compound	system	functional	remark	result
gas-phase dissociation GeMe3(SiCl3) → GeMe2(SiCl3) + CH3	-	B2GP-PLYP-D3(BJ)//ωB97X-D3(BJ)	not checked against measurements	energy required to break the bond at T = 0 K 3.30 eV
monoclinic HfO2	substitutional In on the Hf site (In_Hf), charge 0, spin 1/2, about C1 symmetry, nucleus: Hf with 7 O at 2.07 to 2.18 Å, 2.07 Å from the atom with the most spin	DFT-HSE06	a lower, rearranged state exists	spin density integrated over the atom's Voronoi cell -0.017 electrons; spin-up minus spin-down s occupation in the atom's PAW sphere -0.001 electrons; p-orbital spin population in the atom's PAW sphere -0.001 electrons; integrated d spin density inside the atomic PAW sphere -0.017 electrons
gas-phase ligand exchange Ru(Me-amd)2(CO)2 + SiH2Cl2 → Ru(Me-amd)Cl(CO)2 + SiH2ClN(C(CH3)(NCH3))(CH3)	Me-amd: N,N'-dimethylacetamidinate	ωB97X-D3(BJ)	-	distance between the newly bonded Si and N atoms in the second product 1.79 Å; BO_Mayer(Si–N) of the new bond in product 2 1.37; Hirshfeld partial charge q(Si) in the second product 0.33 e
interstitial H in amorphous In-Ga-Zn oxide (In:Ga:Zn = 2:1:3)	162-atom sample no. 1	DFT-HSE06	a learned potential made the glass; the activation energy is too high, to judge by measurements	Em (long-range, from the deepest site), q = +1 1.50 eV